Computed values

ordered Ta<sub>0.5</sub>Nb<sub>0.5</sub>P (space group P-6m2), at 8 GPa / DFT (r2SCAN) / volume per atom: 15 Å³/atom